6-layer WSe2 film with layer sequence AbA CaC AbA BcB AbA BcB, atomic planes listed from the bottom, A/B/C for anions and a/b/c for cations by r2SCAN+rVV10 (remark: not checked against measurements) → share of the valence band maximum on layer 6 from the bottom 5 %, conduction band minimum relative to the vacuum above (at 0.56 of the way from Γ to K) -3.872 eV, share of the conduction band minimum on layer 1 from the bottom 10 %, share of the conduction band minimum on layer 2 from the bottom 33 %, share of the conduction band minimum on layer 3 from the bottom 29 %, share of the conduction band minimum on layer 4 from the bottom 16 %